First-principles data

amorphous SiO2 with 4.1 OH per nm², reaction [C6H5O3P]H* + HfCl4 → [C6H5O3P]HfCl3* + HCl at a full inhibitor layer of phenylphosphonic acid (bound by PhPO3H2 + OH* → PC6H6O3* + H2O; 3.4 per nm²), less one molecule per cell,, 1.45 nm² cell by r²SCAN+rVV10 (remark: not checked against measurements; one patch of a glass that a learned potential made; the slab has a lower form) → ΔE$_r$ for non-interacting reactants going to non-interacting products -1.12 eV
pristine W(110), tris(tert-butoxy)(hydroxy)silane adsorbed on a full inhibitor layer of aniline (bound by aniline → C6H6N* + ½ H2; 2.7 per nm²), 1.48 nm² surface unit cell by transition-state theory on rev-vdW-DF2//r²SCAN+rVV10 (remark: not checked against measurements; with estimated vibrations) → activation energy of non-dissociative desorption at 250 °C (Arrhenius) 0.84 eV, log10(k$_{des}$/s⁻¹) for molecular desorption at 150 °C 9.7, log10(k$_{des}$/s⁻¹) for molecular desorption at 250 °C 11.6, log10(k$_{des}$/s⁻¹) for molecular desorption at 350 °C 12.9